| crystal | space group | case | functional | mean distance from Li to 4 Se neighbours (for the defect's Li, 64-site cell, one k-point) [Å] |
|---|---|---|---|---|
| zinc-blende ZnSe | F-43m | Li on Zn's site, charge -1, Td symmetry | HSE06 at r2SCAN's lattice | 2.455 |